* Th2Al [I4/mcm], (111) surface: r2SCAN+rVV10 work function 3.43 eV
* K2RuONBr5 [Pnma]: r2SCAN+rVV10 energy of formation -1.09 eV/atom